When Ti substituting for Bi (site 2 of 3) in Bi3InSe6 (Cm) (1 in 9) is calculated with rVV10, the cell length a is 7.211 angstrom, the unit cell dimension b is 4.160 angstrom, the unit-cell parameter c is 19.14 angstrom, the avg. dopant–NN distance (6 neighbors) is 2.696 angstrom and the relative change in volume per atom is -2.000 %.
When Ga3AlAsSb3 (P1) is calculated with r²SCAN, the cell length a is 4.268 angstrom, the unit cell dimension b is 7.381 angstrom and the unit-cell parameter c is 7.391 angstrom.
We ran r²SCAN on Al3Ga3P5As (P2) and found that its cell length a is 5.501 angstrom, its unit cell dimension b is 5.499 angstrom and its unit-cell parameter c is 8.697 angstrom.
We ran r²SCAN on L11-ordered CuAu and found that its cell length a is 2.842 angstrom and its unit-cell parameter c is 12.71 angstrom.